Simulation summary

monoclinic O2Zr, arsenic substituting for zirconium (As(Zr)), charge -2, spin 1/2, about C1 symmetry, nucleus: Zr with 7 O at 2.06 to 2.28 Å, 3.16 Å from the atom with the most spin
functional: DD-PBE0 on HSE06 geometries
remark: this charge is never the stable one; the isotropic part is numerically unsure by about 3 MHz; the isotropic part lacks core polarization
a_iso(⁹¹Zr): 5.41 MHz